single Sc impurity on a subsurface Ni site 4.0 Å deep in ferromagnetic Ni(111)
functional: rev-vdW-DF2
height h of Sc above the top atoms of the bare surface: -3.94 angstrom
shift of Sc from its lattice site: 0.07 angstrom
shortest Sc–Ni distance: 2.50 angstrom
AIM atomic charge q_Sc: 1.32 e
change in slab magnetic moment Δμ: -3.0 μ_B
maximum displacement of the host atoms: 0.14 angstrom